DFT results

1. Na3Be2Ge3As [Cmcm]: r2SCAN+rVV10 E_f -0.22 eV per atom
2. KUF4 [Pnma]: DFT (r2SCAN) E_f -3.70 eV per atom
3. Ga2SnBi2 [R3m]: DFT (r2SCAN) E_f 0.01 eV per atom
4. Sc2(SO3)(SO4)2 [P-1]: DFT (r2SCAN) E_f -2.21 eV per atom